Simulation summary

| compound | functional | remark | result |
|---|---|---|---|
| melt-quenched amorphous Si₀.₇₆Zr₀.₁₆B₀.₀₈O₁.₉₆ | r2SCAN with HSE06's shift | a learned potential made the glass | computed E_Tauc 6.03 eV; refractive index (633 nm) 1.568 |
| melt-quenched amorphous Te₀.₅S₀.₃₄Ge₀.₁₆ | r2SCAN with HSE06's shift | a learned potential made the glass; this method failed a lab check: Tauc gap, between like materials | computed E_Tauc 0.837 eV |
| melt-quenched amorphous Se₀.₇₁Ge₀.₂₉ | r2SCAN with HSE06's shift | a learned potential made the glass; this method failed a lab check: Tauc gap, between like materials | computed E_Tauc 1.69 eV |
| melt-quenched amorphous lanthanum zirconium oxynitride (La₀.₆Zr₀.₄O₁.₄₅₇N₀.₁₆₂) | r2SCAN with HSE06's shift | a learned potential made the glass | computed E_Tauc 3.86 eV; refractive index (633 nm) 2.182 |
| amorphous Sb60S21Te19 | r2SCAN with HSE06's shift | a learned potential made the glass; this method failed a lab check: Tauc gap, between like materials | computed E_Tauc 0.452 eV |
| melt-quenched amorphous Te₀.₄₂Se₀.₃₅P₀.₁₅Ge₀.₀₈ | r2SCAN with HSE06's shift | a learned potential made the glass; this method failed a lab check: Tauc gap, between like materials | computed E_Tauc 0.821 eV |
| melt-quenched amorphous Ti₀.₈₁W₀.₁₉O₂.₁₉ | r2SCAN with HSE06's shift | a learned potential made the glass | computed E_Tauc 4.03 eV; refractive index (633 nm) 2.295 |
| melt-quenched amorphous silicon boron oxynitride (Si₀.₆₃B₀.₃₇O₁.₁₆₇N₀.₄₃₂) | r2SCAN with HSE06's shift | a learned potential made the glass | computed E_Tauc 6.21 eV; refractive index (633 nm) 1.583 |
| melt-quenched amorphous Ti₀.₈Pb₀.₂O₁.₈ | r2SCAN with HSE06's shift | a learned potential made the glass | computed E_Tauc 3.68 eV; refractive index (633 nm) 2.407 |
| melt-quenched amorphous Zn₀.₃₈Ge₀.₃W₀.₂In₀.₁₂O₁.₇₆ | r2SCAN with HSE06's shift | a learned potential made the glass | computed E_Tauc 3.92 eV; refractive index (633 nm) 1.913 |
| melt-quenched amorphous Hf₀.₅₃Pb₀.₂₄Zn₀.₂₃O₁.₅₃ | r2SCAN with HSE06's shift | a learned potential made the glass | computed E_Tauc 3.53 eV; refractive index (633 nm) 2.173 |
| amorphous Ge30Se70 | r2SCAN with HSE06's shift | a learned potential made the glass; this method failed a lab check: Tauc gap, between like materials | computed E_Tauc 1.70 eV |
| melt-quenched amorphous Si₀.₆₄Ge₀.₂₇Y₀.₀₉O₁.₉₆ | r2SCAN with HSE06's shift | a learned potential made the glass | computed E_Tauc 5.90 eV; refractive index (633 nm) 1.577 |
| melt-quenched amorphous Zn₀.₇₄Si₀.₁₄W₀.₁₂O₁.₃₈ | r2SCAN with HSE06's shift | a learned potential made the glass | computed E_Tauc 3.78 eV; refractive index (633 nm) 1.932 |
| melt-quenched amorphous silicon nitride (Si₃N₄) | r2SCAN with HSE06's shift | a learned potential made the glass | computed E_Tauc 4.43 eV; refractive index (633 nm) 2.062 |
| melt-quenched amorphous Ta₀.₅₂Ba₀.₃Te₀.₁₈O₁.₉₆ | r2SCAN with HSE06's shift | a learned potential made the glass | computed E_Tauc 4.29 eV; refractive index (633 nm) 1.968 |
| melt-quenched amorphous Ti₀.₈₈Al₀.₁₂O₁.₉₄ | r2SCAN with HSE06's shift | a learned potential made the glass | computed E_Tauc 4.02 eV; refractive index (633 nm) 2.346 |
| melt-quenched amorphous Te₀.₄Sb₀.₃₉Ge₀.₂₁ | r2SCAN with HSE06's shift | a learned potential made the glass; this method failed a lab check: Tauc gap, between like materials | computed E_Tauc 0.314 eV |
| melt-quenched amorphous Al₀.₄₁Hf₀.₃₈Ta₀.₂₁O₁.₉ | r2SCAN with HSE06's shift | a learned potential made the glass | computed E_Tauc 5.03 eV; refractive index (633 nm) 1.949 |
| amorphous Ge18Si6S44Te32 | r2SCAN with HSE06's shift | a learned potential made the glass; this method failed a lab check: Tauc gap, between like materials | computed E_Tauc 0.901 eV |
| amorphous Ge28Se72 | r2SCAN with HSE06's shift | a learned potential made the glass; this method failed a lab check: Tauc gap, between like materials | computed E_Tauc 1.76 eV |
| melt-quenched amorphous La₀.₅₄Zr₀.₃₆Nb₀.₁O₁.₇₈ | r2SCAN with HSE06's shift | a learned potential made the glass | computed E_Tauc 4.79 eV; refractive index (633 nm) 2.118 |
| melt-quenched amorphous S₀.₅₈Si₀.₂₆Ag₀.₁₆ | r2SCAN with HSE06's shift | a learned potential made the glass; this method failed a lab check: Tauc gap, between like materials | computed E_Tauc 2.74 eV |
| melt-quenched amorphous Te₀.₃₂S₀.₂₄Se₀.₂₄Ge₀.₂ | r2SCAN with HSE06's shift | a learned potential made the glass; this method failed a lab check: Tauc gap, between like materials | computed E_Tauc 1.17 eV |